DFT results

| crystal | symmetry | method | remark | maximum zone-center phonon frequency (no LO-TO splitting) [cm-1] |
|---|---|---|---|---|
| orthorhombic TlCuThSe₃ | Cmcm, No. 63 | r2SCAN+rVV10 | without LO-TO splitting | 210 |
| rhombohedral gallium trifluoride | R3̄c, No. 167 | r²SCAN | without LO-TO splitting | 663 |
| monoclinic Li₃(N₃)Cl₂ | C2/m, No. 12 | r²SCAN | without LO-TO splitting | 2226 |
| tetragonal NaAu₂P | I4₁/amd, No. 141 | r2SCAN+rVV10 | without LO-TO splitting | 383 |